1. clean Ru(0001) surface, Hf(NO3)4 adsorbed on a full inhibitor layer of acetylacetone (enol) (bound by Hacac → C5H7O2* + ½ H2; 2.5 per nm²), cell footprint 1.57 nm², gas pressure set to 10 Pa: transition-state theory on r2SCAN+rVV10 (remark: not checked against measurements; it binds more strongly between the inhibitors; the adsorbed precursor is ionized, so this holds only at about one per cell; with estimated vibrations) log10 of the equilibrium fractional coverage by the intact molecule, ignoring reactions (250 °C) -4.8
2. amorphous SiO2 with 4.1 OH per nm², tricarbonyl(trimethylenemethane)ruthenium adsorbed on a full inhibitor layer of tris(dimethylamino)(methyl)silane (bound by SiMe(NMe2)3 + H* → SiC5H15N2* + C2H7N; 1.4 per nm²), 1.45 nm² cell, gas at 10 Pa: transition-state theory on HSE06-D3(BJ)//r2SCAN+rVV10 (remark: not checked against measurements; one patch of a glass that a learned potential made; the slab has a lower form; with estimated vibrations) log10 of the equilibrium fractional coverage by the intact molecule, ignoring reactions (250 °C) -7.8
3. clean (100) surface of TiN, (1-ethyl-1,4-cyclohexadiene)(ethylbenzene)ruthenium adsorbed on a full inhibitor layer of pyridine (bound by pyridine → C5H4N* + ½ H2; 4.5 per nm²), cell footprint 1.78 nm², gas pressure set to 10 Pa: transition-state theory on rev-vdW-DF2//r2SCAN+rVV10 (remark: not checked against measurements; its electronic state is in doubt; with estimated vibrations) log10 of the equilibrium fractional coverage by the intact molecule, ignoring reactions (250 °C) -10.9
4. amorphous Al₂O₃ with 7.2 OH per 100 Å² of surface, Mo(CO)6 adsorbed on a full inhibitor layer of (dimethylamino)trimethylsilane (bound by SiMe3(NMe2) + H* → SiC3H9* + C2H7N; 2.7 per nm²), less one molecule per cell,, cell footprint 1.11 nm², gas pressure set to 10 Pa: transition-state theory on rev-vdW-DF2//r2SCAN+rVV10 (remark: not checked against measurements; one patch of a glass that a learned potential made; the slab has a lower form; with estimated vibrations) log10 of the equilibrium fractional coverage by the intact molecule, ignoring reactions (250 °C) -8.6
5. clean W(110) surface, tetrakis(dimethylamido)zirconium adsorbed on a full inhibitor layer of acetic acid (bound by AcOH → C2H3O2* + ½ H2; 7.4 per nm²), less one molecule per cell,, cell footprint 1.48 nm², gas pressure set to 10 Pa: transition-state theory on optB88-vdW//r2SCAN+rVV10 (remark: not checked against measurements; with estimated vibrations) log10 of the equilibrium fractional coverage by the intact molecule, ignoring reactions (250 °C) -8.9
6. amorphous Si3N4 with 4.3 NH2 and 4.3 NH per nm², MoCl5 adsorbed on a full inhibitor layer of butylamine (bound by BuNH2 → C4H11N*; 1.7 per nm²), 1.16 nm² cell, gas at 10 Pa: transition-state theory on HSE06-D3(BJ)//r2SCAN+rVV10 (remark: not checked against measurements; its electronic state is in doubt; one patch of a glass that a learned potential made; the slab has a lower form; with estimated vibrations) log10 of the equilibrium fractional coverage by the intact molecule, ignoring reactions (400 °C) 0.0
7. amorphous HfO₂ with 6.7 OH per 100 Å² of surface, H2 adsorbed on a full inhibitor layer of bis(dimethylamino)dimethylsilane (bound by SiMe2(NMe2)2 + H* → SiC4H12N* + C2H7N; 1.7 per nm²), cell footprint 1.19 nm², gas pressure set to 10 Pa: transition-state theory on ωB97M-V//r2SCAN+rVV10 (remark: r2SCAN+rVV10 missed its lab check on layers' densities and losses; one patch of a glass that a learned potential made) log10 of the equilibrium fractional coverage by the intact molecule, ignoring reactions (250 °C) -6.9
8. bare Cu(111), dichlorobis(cyclopentadienyl)hafnium adsorbed, 0.88 nm² cell, gas at 10 Pa: transition-state theory on r2SCAN+rVV10 log10 of the equilibrium fractional coverage by the intact molecule, ignoring reactions (250 °C) -4.4